Pt2ZnGe2 (space group P-3m1), at 8 GPa by PBEsol => volume per atom 15.8 A^3/atom
WMo$_3$S$_2$Te$_6$ (space group Imm2) by HSE06 => theoretical minimum direct band gap 0.889 eV